DFT results

When ordered NiS$_{0.5}$Se$_{0.5}$ (P$\bar{4}$m2, #115) (lattice fixed to that of Pt$_{2}$SSe) is calculated with HSE (remark: doubtful), the net magnetic moment is 0.00 μB per atom. When Sc$_{2}$Co$_{3}$Al (P6$_{3}$/mmc, #194) (lattice fixed to that of Sc$_{2}$Co$_{3}$In) is calculated with WC, the net magnetic moment is 0.49 μB per atom. We ran LDA+U on KVS$_{2}$O$_{8}$ (C2/m, #12) and found that its net magnetic moment is 0.17 μB per atom. We ran v2-sregTM on MnCoSn$_{2}$ (P6/mmm, #191) (parallel spin alignment) and found that its net magnetic moment is 0.50 μB per atom. We ran GGA-PBEsol on SrRuO3 (I4/mcm) (+2.4% biaxial strain in the (100) plane, other dimensions held) and found that its net magnetic moment is 0.36 μB per atom. Experimentally, unstrained SrRuO3 (Pnma) has a saturation moment per atom of 0.32 μB. We ran HSE on Ca$_{3}$CoO (Pm$\bar{3}$m, #221) (uud state) and found that its net magnetic moment is 0.02 μB per atom. When CmCl$_{3}$ (P6$_{3}$/m, #176) (under +3.6% shear between [11$\bar{2}$0] and [1$\bar{1}$00]) is calculated with PBEsol+U, the net magnetic moment is 1.75 μB per atom. When GdCdAsO (P4/nmm, #129) is calculated with LC-ωPBE, the net magnetic moment is 1.75 μB per atom. When Hf2VS4Se2 (Cm) is calculated with HSE06+D3(BJ), the net magnetic moment is 0.11 μB per atom. We ran GGA-PBEsol on Mn2Rh3Sb (P-3m1) (-3% biaxial strain in the (0001) plane) and found that its net magnetic moment is 1.52 μB per atom. We ran HSE on FeMn$_{3}$Ni$_{3}$ (P1, #1) and found that its net magnetic moment is 0.14 μB per atom. When Pt$_{2}$Pd$_{3}$Ni$_{3}$ (Pmmm, #47) (lattice fixed to that of Fe$_{2}$Pd$_{3}$Ni$_{3}$) is calculated with r²SCAN, the net magnetic moment is 0.52 μB per atom. We ran GGA-PBEsol on Mn2CoPd9 (I4/mmm) (I4/mmm order with 67% unlike pairs) and found that its net magnetic moment is 1.00 μB per atom. We ran r²SCAN on CoCu$_{3}$Pt$_{4}$ (P4/mmm, #123) (lattice fixed to that of CoCu$_{3}$Al$_{4}$) and found that its net magnetic moment is 0.38 μB per atom. We ran LDA on PbRuO$_{3}$ (Pnma, #62) and found that its net magnetic moment is 0.08 μB per atom. We ran r²SCAN on ZrMnPd$_{6}$ (P4/mmm, #123) (lattice fixed to that of TaMnPd$_{6}$) and found that its net magnetic moment is 0.56 μB per atom. When TiAuAg (I4mm, #107) (lattice fixed to that of ScAuAg) is calculated with optB86b-vdW+SOC, the net magnetic moment is 0.16 μB per atom. We ran GGA-PBEsol on CoNi$_{5}$ (P$\bar{6}$2m, #189) and found that its net magnetic moment is 0.82 μB per atom. We ran PBEsol+SOC on UAl2 (Fd-3m) (+3% uniaxial strain along [001]) and found that its net magnetic moment is 0.69 μB per atom. We ran HSE on ordered Ta$_{0.5}$Nb$_{0.5}$Co$_{2}$ (P$\bar{3}$m1, #164) and found that its net magnetic moment is 1.59 μB per atom. When Mn$_{3}$Co$_{5}$ (Pmm2, #25) (ε$_{biax}$ = +3% in the (001) plane) is calculated with GGA-PBEsol, the net magnetic moment is 0.30 μB per atom. When Fe$_{2}$CrCSn (P4/mmm, #123) is calculated with LDA, the net magnetic moment is 0.79 μB per atom. When Co$_{5}$Cu$_{4}$ (I4/mmm, #139) is calculated with MS-B86bl, the net magnetic moment is 1.01 μB per atom. We ran BEEF-vdW on murdochite-type Mg$_{6}$MnO$_{8}$ and found that its net magnetic moment is 0.20 μB per atom.